Formula  Symmetry  System  Method  Remark  Theoretical energy gap between occupied and unoccupied states [eV]
YScInN3  #156  Sr_Sc, 1 in 4  PBE0  -  0.000
InGa3Sb4  #215  Cd_Ga, 1 in 12  LDA  -  0.000
In2Ga5As7  #1  neutral In_As (site 2 of 7), 28-atom cell  PBEsol+D3(BJ)  -  0.000
RuCuAl  #216  Sn_Al, 1 in 8  r²SCAN  doubtful: the moment doesn't fit the electron count, so bands are partly filled on this k-mesh  0.000
Li3BN2  I41/amd  Si substituting for N, 1 in 8  PBE0  -  0.000
Ga3Sb2P  #44  Te_P, 11.1% Te  GGA-PBEsol  -  0.000
TaNb2P3  C2  Mo substituting for Nb (site 1 of 3), 8.33% Mo  r²SCAN  -  0.000
Sn4Ge2Se3Te3  #6  Sb_Te (site 1 of 3), 1 in 6  GGA-PBEsol  -  0.000
HfSn2GeO8  Pm  neutral O vacancy (site 2 of 8), 24-atom cell  HSE06@PBE  -  1.575
molybdenum(IV) sulfide (MoS2)  -  Re_Mo in a sheet, 8.33% Re  TPSS  -  0.000
Si3Ge  #44  neutral Si_i, 32-atom cell  rSCAN  -  0.000
In5AlAs6  #1  neutral Al_As (site 1 of 6), 36-atom cell  r2SCAN+D4  -  0.000
MoSTe  #156  neutral V_S (site 1 of 4), 36-atom cell  PBE+D3(BJ)  -  0.000
InGaSSe  -  Ge substituting for Ga in a sheet, 1 in 9  HSE  doubtful: the step to a band edge, which was taken from another method's bands, may not hold here  0.317
GaInN2  #156  neutral V_In, 36-atom cell  GGA-PBEsol  -  0.056
SnSi3Ge4  #8  neutral Si_Ge (site 2 of 4), 32-atom cell  r²SCAN  -  0.102
GaGe17Si6  #1  -  optB86b-vdW  -  0.000
Ge9Si  #8  -  optB88-vdW  -  0.000
SnSi3  #164  P_Si (next to 4 Si), 1 in 24  GGA-PBE  -  0.000
NbSe2  -  sheet  GFN1-xTB (tight binding)  -  0.000
GeSi11  #156  neutral Ge_i, 36-atom cell  WC  -  0.000
In4PAs3  I-42m  neutral As-on-P antisite, 32-atom cell  GGA-PBE  -  0.000
InGaSb2  #8  -  GGA-PBEsol  -  0.029
Al4P3Sb  #160  -  GGA-PBE  -  0.039